Simulation summary

TlTa₂S₄ (space group #187) was studied in r2SCAN+rVV10, where its computed band-gap energy equals 0.00 eV.

Within r2SCAN+rVV10, Cd2Pb2As3P (space group C2) is found to have a bulk modulus B_0 of 53 GPa.

Within DFT-PBEsol, Ti2GeN (space group P63/mmc) is found to have a magnetic moment of 0.00 μ_B/atom.

Within r2SCAN+rVV10, a neutral vacant cadmium site in CdZn₄Te₄S (space group #44) (Cd-rich) is found to have an E_form of 2.69 eV.